Task: estimate the r2SCAN meta-GGA result for Li2Mg3Cl8 (R-3m).
Answer: density 2.18 g/cm³, energy above competing phases 24 meV/atom and cohesive energy 3.55 eV/atom